- amorphous In-Ga-Zn oxide (In:Ga:Zn = 3:1:2), O atom (bonded to 2 In and 1 Ga; 3.02 Å from the defect) at an O vacancy holding one H (charge +1; as H on metal; the missing O was bonded to 4 In; nearest metals In at 2.0 Å, In at 2.3 Å, In at 2.4 Å, In at 2.4 Å and In at 3.4 Å): DFT-r2SCAN (remark: such values missed their lab check; a learned potential made the glass; the structure isn't a minimum in HSE06; includes a lasting rearrangement of the glass) C_Q(¹⁷O) 4.44 MHz, asymmetry parameter η of the electric field gradient tensor 0.89
- a-InGaZnO4 at a low density of 5.53 g/cm³, O atom (bonded to 2 In, 1 Ga and 1 Zn; 3.95 Å from the defect) at an O vacancy (charge 0; the missing O was bonded to 1 In, 1 Ga and 2 Zn; nearest metals In at 1.9 Å, Zn at 2.0 Å, Zn at 2.2 Å, Ga at 2.3 Å and Zn at 3.6 Å): HSE06 on r²SCAN geometries (remark: such values missed their lab check; a learned potential made the glass) C_Q(¹⁷O) 3.53 MHz
- amorphous In-Ga-O with In:Ga = 1:1, O atom (bonded to 2 In and 1 Ga; 2.92 Å from the defect) at an O vacancy holding one H (charge -1; as H on metal; the missing O was bonded to 4 In; nearest metals In at 2.1 Å, In at 2.3 Å, In at 2.3 Å, In at 2.6 Å and Ga at 3.1 Å): DFT-r2SCAN (remark: such values missed their lab check; a learned potential made the glass; it may ionize in a larger cell; metals trap two of the electrons, and in HSE06 such forms are almost never as stable as charge +1; the sign means little, as η is near 1) C_Q(¹⁷O) -3.21 MHz, asymmetry parameter η of the electric field gradient tensor 0.98
- amorphous In-Ga-Zn oxide (In:Ga:Zn = 10:1:1), O atom (bonded to 4 In at 2.02 to 2.63 Å), defect-free, quenched sample 3: r²SCAN with semicore states (remark: such values missed their lab check; a learned potential made the glass) C_Q(¹⁷O) 3.32 MHz
- amorphous 2:2:1 indium-gallium-zinc oxide, O atom (bonded to 1 In, 2 Ga and 1 Zn; to 2 In and 2 Ga without the defect; 3.26 Å from the defect) at interstitial H (charge -1; as a hydroxyl; nearest metals Zn at 2.5 Å, In at 2.6 Å, In at 2.6 Å, Zn at 2.9 Å and Ga at 3.0 Å): LAK on r²SCAN geometries (remark: such values missed their lab check; a learned potential made the glass; metals trap two of the electrons, and in HSE06 such forms are almost never as stable as charge +1; includes a lasting rearrangement of the glass) C_Q(¹⁷O) -2.95 MHz
- amorphous 5:1:3 indium-gallium-zinc oxide, O atom (bonded to 3 In and 1 Zn; 3.33 Å from the defect) at an O vacancy holding one H (charge +1; as H on metal; the missing O was bonded to 2 In and 2 Zn; nearest metals Zn at 1.7 Å, In at 2.5 Å, In at 2.7 Å, Zn at 2.8 Å and Ga at 3.1 Å): HSE06 on r²SCAN geometries (remark: such values missed their lab check; a learned potential made the glass; includes a lasting rearrangement of the glass) C_Q(¹⁷O) 1.85 MHz
- amorphous 2:1:1 indium-gallium-zinc oxide, O atom (bonded to 2 In and 1 Ga; 3.60 Å from the defect) at an O vacancy holding one H (charge -1; as H on metal; the missing O was bonded to 2 In and 1 Ga; nearest metals Ga at 1.5 Å, In at 1.7 Å, In at 2.3 Å, Ga at 3.8 Å and In at 3.9 Å): DFT-r2SCAN (remark: such values missed their lab check; a learned potential made the glass; metals trap two of the electrons, and in HSE06 such forms are almost never as stable as charge +1) C_Q(¹⁷O) 3.74 MHz, asymmetry parameter η of the electric field gradient tensor 0.18
- amorphous In-Ga-O with In:Ga = 1:5, O atom (bonded to 1 In and 2 Ga at 1.84 to 2.10 Å) (the higher in coupling of 2 such), defect-free quenched configuration #2: DFT-r2SCAN (remark: such values missed their lab check; a learned potential made the glass) C_Q(¹⁷O) 5.43 MHz, asymmetry parameter η of the electric field gradient tensor 0.68
- amorphous In-Ga-Zn oxide (In:Ga:Zn = 4:1:1), O atom (bonded to 2 In and 1 Zn; 3.72 Å from the defect) at interstitial H (charge +1; as a hydroxyl; nearest metals Zn at 2.4 Å, In at 2.5 Å, In at 2.6 Å, In at 2.7 Å and In at 2.7 Å): HSE06 on r²SCAN geometries (remark: such values missed their lab check; a learned potential made the glass) C_Q(¹⁷O) 4.68 MHz
- amorphous Ga-Zn-O with Ga:Zn = 2:1, O atom (bonded to 2 Ga and 1 Zn; 3.04 Å from the defect) at interstitial H (charge -1; as H on metal; nearest metals Ga at 1.6 Å, Zn at 1.8 Å, Ga at 2.9 Å, Ga at 3.2 Å and Zn at 3.2 Å): LAK on r²SCAN geometries (remark: such values missed their lab check; a learned potential made the glass; usually not the lowest form at this charge; includes a lasting rearrangement of the glass) C_Q(¹⁷O) 4.71 MHz
- glassy In2O3, O atom (neighbours In at 2.03 Å (which has 5 O), In at 2.21 Å (5 O), In at 2.29 Å (6 O), In at 2.29 Å (6 O); 2.66 Å from the defect) at an O vacancy holding one H (charge +1; as H on metal; the missing O was bonded to 4 In; nearest metals In at 1.9 Å, In at 2.2 Å, In at 2.3 Å, In at 2.5 Å and In at 3.7 Å): HSE06 on r²SCAN geometries (remark: such values missed their lab check; a learned potential made the glass) C_Q(¹⁷O) 3.24 MHz, asymmetry parameter η of the electric field gradient tensor 0.47
- amorphous 1:1:4 indium-gallium-zinc oxide, O atom (bonded to 1 In and 3 Zn; 3.20 Å from the defect) at interstitial H (charge +1; as a hydroxyl; nearest metals Zn at 2.5 Å, In at 2.6 Å, Ga at 2.7 Å, In at 2.8 Å and Zn at 2.9 Å): LAK on r²SCAN geometries (remark: such values missed their lab check; a learned potential made the glass) C_Q(¹⁷O) 2.59 MHz
- amorphous 1:1:2 indium-gallium-zinc oxide, O atom (bonded to 1 In and 3 Zn at 1.88 to 2.14 Å), defect-free quenched configuration #6: LAK on r²SCAN geometries (remark: such values missed their lab check; a learned potential made the glass) C_Q(¹⁷O) -1.18 MHz
- amorphous In-Ga-Zn oxide (In:Ga:Zn = 5:1:6), O atom (bonded to 4 In and 1 Zn at 1.97 to 2.55 Å), defect-free, quenched sample 1: DFT-r2SCAN (remark: such values missed their lab check; a learned potential made the glass) C_Q(¹⁷O) -1.73 MHz, asymmetry parameter η of the electric field gradient tensor 0.26
- amorphous In-Ga-O with In:Ga = 1:2, O atom (bonded to 1 In and 2 Ga; 2.81 Å from the defect) at an O vacancy holding two H (charge 0; as two H on metals; the missing O was bonded to 4 Ga; nearest metals Ga at 1.6 Å, Ga at 2.1 Å, Ga at 2.3 Å, Ga at 2.3 Å and Ga at 3.2 Å): LAK on r²SCAN geometries (remark: such values missed their lab check; a learned potential made the glass) C_Q(¹⁷O) 4.91 MHz
- amorphous Ga-Zn-O with Ga:Zn = 1:5, O atom (bonded to 1 Ga and 3 Zn; 2.85 Å from the defect) at interstitial H (charge -1; as a hydroxyl; nearest metals Zn at 2.2 Å, Ga at 2.3 Å, Zn at 2.5 Å, Zn at 2.6 Å and Zn at 2.7 Å): DFT-r2SCAN (remark: such values missed their lab check; a learned potential made the glass; metals trap two of the electrons, and in HSE06 such forms are almost never as stable as charge +1; includes a lasting rearrangement of the glass; the sign means little, as η is near 1) C_Q(¹⁷O) 2.83 MHz, asymmetry parameter η of the electric field gradient tensor 0.93